First-principles data

monoclinic HfO₂ in P2₁/c, Nb_Hf–Nᵢ complex
functional: HSE06 hybrid DFT
remark: Nb_Hf–N_i can rearrange into a lower defect; N_i(-3) can rearrange into a lower defect; the host may rearrange around N_i(-3); N_i can rearrange into a lower defect
binding energy (positive if they attract) (Nb_Hf(-1) + N_i(-3) → Nb_Hf–N_i(-4)): -0.17 eV

baddeleyite (ZrO₂), Nb_Zr–Y_Zr complex
functional: HSE06 hybrid DFT
binding energy (positive if they attract) (Fermi level at mid-gap): 0.29 eV
binding energy (positive if they attract) (Fermi level at the conduction band's bottom): -0.12 eV
binding energy (positive if they attract) (between neutral defects): 3.60 eV

quartz (SiO₂) in P3₂21, C_Si–Liᵢ complex
functional: HSE06 hybrid DFT
remark: C_Si–Li_i can rearrange into a lower defect
binding energy (positive if they attract) (C_Si(0) + Li_i(+1) → C_Si–Li_i(+1)): 0.16 eV
binding energy (positive if they attract) (C_Si(0) + Li_i(0) → C_Si–Li_i(0)): 1.87 eV

β-Ga₂O₃, Al_Ga–V_O complex
functional: r2SCAN meta-GGA
binding energy (positive if they attract) (Al_Ga(0) + v_O(0) → Al_Ga–v_O(0)): -0.15 eV

alpha-Al₂O₃, Mg_Al–Cuᵢ complex
functional: HSE06 hybrid DFT
remark: Mg_Al–Cu_i(+2) can rearrange into a lower defect; Mg_Al–Cu_i can rearrange into a lower defect
binding energy (positive if they attract) (Mg_Al(-1) + Cu_i(+3) → Mg_Al–Cu_i(+2)): 1.58 eV

wurtzite GaN in P63mc, O on N's site next to interstitial N
functional: HSE06 hybrid DFT
remark: the host may rearrange around O_N–N_i(+1)
binding energy (positive if they attract) (O_N(+1) + N_i(0) → O_N–N_i(+1)): 0.19 eV

β-Si₃N₄, V_Si–Oᵢ complex
functional: HSE06 hybrid DFT
remark: v_Si–O_i(-1) can rearrange into a lower defect; v_Si–O_i can rearrange into a lower defect; v_Si can rearrange into a lower defect
binding energy (positive if they attract) (v_Si(-1) + O_i(0) → v_Si–O_i(-1)): 2.36 eV

GaAs (gallium arsenide), B_Ga–Te_As complex
functional: HSE06 hybrid DFT
binding energy (positive if they attract) (B_Ga(0) + Te_As(+1) → B_Ga–Te_As(+1)): 0.01 eV

ordered Hf₀.₅Zr₀.₅O₂ in Pc, Al_Hf–Si_Hf complex, ordered alloy
functional: HSE06 hybrid DFT
remark: some electrons of Al_Hf–Si_Hf(-3) may be the host's own; some electrons of Si_Hf(-2) may be the host's own
binding energy (positive if they attract) (Al_Hf(-1) + Si_Hf(-2) → Al_Hf–Si_Hf(-3)): 0.53 eV

4H-SiC in P6₃mc, Cl_C–P_Si complex
functional: r2SCAN meta-GGA
remark: Cl_C–P_Si(+4) may not be converged
binding energy (positive if they attract) (Cl_C(+3) + P_Si(+1) → Cl_C–P_Si(+4)): -1.92 eV

hexagonal La₂O₃ in P3̄m1, Hf_La–Hᵢ complex
functional: HSE06 hybrid DFT
remark: a level of Hf_La–H_i(-2) may be missing
binding energy (positive if they attract) (Fermi level at the conduction band's bottom): -0.04 eV

diamond cubic Si in Fd-3m, B on Si's site next to Sn on Si's site
functional: HSE06 hybrid DFT
binding energy (positive if they attract) (B_Si(-1) + Sn_Si(0) → B_Si–Sn_Si(-1)): 0.18 eV